With vdW-DF-cx, we obtain for the (100) facet of Ca2LaIr (Pnma, #62) (7.5 Å thick layer) an electronic DOS in a window of about ±0.2 eV centered on the Fermi energy of 0.829 states/eV per atom.
Calculations on La3Zn2Sn2 (Immm) with r2SCAN+SOC yield an electronic DOS in a window of about ±0.2 eV centered on the Fermi energy of 0.715 states/eV per atom.
With DFT-LDA, we obtain for HfPtSe2Te2 (Cm) an electronic DOS in a window of about ±0.2 eV centered on the Fermi energy of 0.243 states/eV per atom.
Calculations on the (001) facet of CoCu2Al8 (C2/m, #12) (9.9 Å thick layer) with HSE yield an electronic DOS in a window of about ±0.2 eV centered on the Fermi energy of 0.206 states/eV per atom.